Simulation summary

- CaZnGa2Al (space group I-4m2), (001)-plane biaxial strain: +1.5%: LDA density of states within about 0.2 eV of the Fermi level 0.235 states/eV per atom
- KNaZn2Bi2 (space group P4mm): r²SCAN+SOC calculated band gap 0.00 eV
- K3Li3P2 (space group R-3m): r2SCAN density 1.560 g/cm³, mean distance to the nearest neighbour 2.762 Å, lattice constant a 5.849 Å, lattice constant c 21.57 Å, mean distance from the Li site to its 2 nearest neighbours 2.389 Å
- TaRhIr2 (space group P4/mmm): r2SCAN energy of formation -0.72 eV per atom
- alpha-cristobalite GeO2 (space group P41212), -1% biaxial strain in the (100) plane: HSE06+BSE binding energy of the lowest direct exciton 0.880 eV, refractive index at 589 nm with excitons 1.794 [experimental value: unstrained GeO2 (phase not stated): refractive index 1.708 (at 589 nm, cation coordination 4, mean if anisotropic)]
- InCu2Sn4 (space group R-3m), -2% biaxial strain in the (11-20) plane: PBEsol lowest optical phonon at the zone centre (negative if imaginary) 54.34 cm⁻¹
- InGaTe3 (space group Cmc2_1): HSE06+D3(BJ) calculated band gap 0.92 eV
- PtTeO4 (space group I-4): MACE-MPA-0 (machine-learned potential) energy of formation -0.68 eV per atom